We ran RPBE on the (100) face of W<sub>2</sub>MoSi<sub>6</sub> [C2/m, monoclinic] (7.8 Å film) (remark: doubtful: it includes the strain energy of another functional's geometry) and found that its surface energy is 2.38 J/m2.
We ran r²SCAN+rVV10 on the (0001) face of geikielite (MgTiO<sub>3</sub>) [R-3, rhombohedral] (13.9 Å film) and found that its surface energy is 1.40 J/m2.
When the (100) face of orthorhombic PdSn (9.3 Å film) is calculated with GGA-PBE, the surface energy is 1.10 J/m2.
When the (100) surface of In2BAs3 [Imm2] (5.9 Å film) is calculated with r²SCAN, the surface energy is 0.54 J/m2.
We ran GGA-PBE on the (11-20) surface of TlBi2 [P6/mmm] (5.8 Å film) and found that its surface energy is 0.15 J/m2.
When the (0001) face of hexagonal Li<sub>3</sub>Sb [P6<sub>3</sub>/mmc, hexagonal] (12.5 Å film) is calculated with GGA-PBE, the surface energy is 0.36 J/m2.
When the (100) face of GaAl<sub>2</sub>AsSb<sub>2</sub> [Imm2, orthorhombic] (4.2 Å film) is calculated with MACE-MPA-0 (machine-learned potential), the surface energy is 0.45 J/m2.
When the (11-20) surface of LuYO3 [P3m1] (5.4 Å film) is calculated with GGA-PBE, the surface energy is 1.49 J/m2.
When the (10-10) surface of wurtzite InP [P63mc] (7.3 Å film) is calculated with GGA-PBE, the surface energy is 0.49 J/m2. When InP (F-43m) is measured, the surface energy is 0.86 J/m² (single crystal, (110) face, indentation bend fracture).
We ran PET-OMat-S (machine-learned potential) on the (11-20) surface of ZnSiN2 [P3m1] (6.1 Å film) and found that its surface energy is 1.04 J/m2.
When the (010) face of Zr<sub>3</sub>CN<sub>2</sub> [Immm, orthorhombic] (6.9 Å film) is calculated with optB88-vdW (remark: doubtful: it includes the strain energy of another functional's geometry), the surface energy is 1.79 J/m2.
We ran PET-OMat-S (machine-learned potential) on the (11-20) face of MgCdSSe [P3m1, trigonal] (8.3 Å film) and found that its surface energy is 0.35 J/m2.
When the (110) face of NiSiAs [F-43m, cubic] (7.9 Å film) is calculated with LDA, the surface energy is 0.86 J/m2.
When the (110) face of rock-salt ZrN [Fm-3m, cubic] (8.1 Å film) is calculated with GGA-PBEsol (remark: doubtful: it includes the strain energy of another functional's geometry), the surface energy is 2.90 J/m2.
When the (010) face of marcasite-type OsP<sub>2</sub> [Pnnm, orthorhombic] (8.8 Å film) is calculated with WC (remark: doubtful: it includes the strain energy of another functional's geometry), the surface energy is 2.14 J/m2.
We ran PW91 on the (001) face of tetragonal WSi<sub>2</sub> (3.9 Å film) (remark: doubtful: it includes the strain energy of another functional's geometry) and found that its surface energy is 2.30 J/m2.
When the (110) face of L10 NiCu [P4/mmm, tetragonal] (10.5 Å film) is calculated with LDA (remark: doubtful: it includes the strain energy of another functional's geometry), the surface energy is 2.46 J/m2.
When the (10-10) face of BaZnO<sub>2</sub> [P3<sub>1</sub>21, trigonal] (17.0 Å film) is calculated with vdW-DF-C09 (remark: doubtful: it includes the strain energy of another functional's geometry), the surface energy is 1.28 J/m2.
We ran r²SCAN on the (100) face of ordered PdGe<sub>0.5</sub>Si<sub>0.5</sub> [Pmn2<sub>1</sub>, orthorhombic] (7.0 Å film) (remark: doubtful: it includes the strain energy of another functional's geometry) and found that its surface energy is 1.32 J/m2.
We ran PET-OMat-S (machine-learned potential) on the (010) surface of PdNiSi2 [Pmc21] (5.8 Å film) and found that its surface energy is 1.54 J/m2.
We ran GGA-PBEsol on the (100) face of ordered Si<sub>1.5</sub>Ge<sub>0.5</sub>C [Imm2, orthorhombic] (7.8 Å film) and found that its surface energy is 1.64 J/m2.
When the (010) face of TaAsP [C2/m, monoclinic] (10.0 Å film) is calculated with r²SCAN, the surface energy is 1.87 J/m2.
When the (11-20) face of Co<sub>2</sub>Pd [P-3m1, trigonal] (6.6 Å film) is calculated with MEAM (force field), the surface energy is 2.07 J/m2.
We ran PET-OMat-S (machine-learned potential) on the (001) face of Co<sub>5</sub>Pt [P2/m, monoclinic] (12.2 Å film) and found that its surface energy is 2.27 J/m2.
We ran LDA on the (010) face of AuCuIn<sub>8</sub> [C222, orthorhombic] (6.0 Å film) (remark: doubtful: it includes the strain energy of another functional's geometry) and found that its surface energy is 0.64 J/m2.
When the (11-20) face of BiCu [P6<sub>3</sub>/mmc, hexagonal] (6.6 Å film) is calculated with WC, the surface energy is 0.86 J/m2.
When the (100) face of GaAl<sub>2</sub>As<sub>3</sub> [I-4m2, tetragonal] (10.0 Å film) is calculated with GGA-PBE (remark: doubtful: it includes the strain energy of another functional's geometry), the surface energy is 0.67 J/m2.
We ran GGA-PBEsol on the (11-20) surface of YAl3N4 [P3m1] (4.9 Å film) (remark: doubtful: it includes the strain energy of another functional's geometry) and found that its surface energy is 1.69 J/m2.
When the (100) surface of Pb2SnSe3 [I4/mmm] (6.4 Å film) is calculated with GGA-PBEsol, the surface energy is 0.53 J/m2.
We ran PET-OMat-S (machine-learned potential) on the (11-20) face of InGa<sub>2</sub>P<sub>3</sub> [P3m1, trigonal] (3.9 Å film) and found that its surface energy is 0.50 J/m2.
We ran PET-OMAD-S (machine-learned potential) on the (010) face of BaNCSCl [P2<sub>1</sub>/m, monoclinic] (7.0 Å film) and found that its surface energy is 0.30 J/m2.
When the (110) face of fluorite-type CoSi<sub>2</sub> (3.8 Å film) is calculated with SevenNet-l3i5 (machine-learned potential), the surface energy is 1.71 J/m2.